DFT results

compound	symmetry	method	total magnetic moment per atom [μ_B/atom]
Ga₂SiO₅	P1̄, #2	r2SCAN	0.00
Pd3Cd	P63/mmc	r2SCAN	0.00
IrCuSi₂	P6̄m2, #187	r2SCAN	0.00
Mg₅I₂O₁₂	R3̄, #148	r2SCAN	0.00
MgScZrN3	C2/m	r2SCAN	0.00
Y2Cu5Bi	Imm2	r2SCAN	0.00
Bi2MoO5	Pca21	r²SCAN+rVV10	0.00
RhAu₃Sb₂	P2/m, #10	r²SCAN+rVV10	0.00
MnCr2VTe6	I41/amd	r2SCAN	1.20
FeGe₂As	R3m, #160	r2SCAN	0.00
Ni₂ZrCN₄	Pmm2, #25	r²SCAN+rVV10	0.10
SrCaCrTiO6	C2/c	r²SCAN+U	0.20
LiAgAt2	P-421m	r2SCAN	0.00
CoSbPO₆	P312, #149	r²SCAN+U+rVV10	0.00
Nb₅O₇	Cmmm, #65	r2SCAN	0.00
V₃CoNi₂Si₃	Amm2, #38	PBEsol	0.00